First-principles data

Zr₄Au intermetallic (I4/mmm)
functional: GGA-PBEsol
resistivity at 300 K: 58.3 μΩ cm

GeHfO₃ (P2₁/m)
functional: GGA-PBEsol
shear modulus (Hill average): 50.37 GPa
Young's modulus (Hill average): 128.3 GPa
Poisson's ratio (Hill average): 0.274
longitudinal speed of sound in a polycrystal: 4.663 km/s
transverse speed of sound in a polycrystal: 2.604 km/s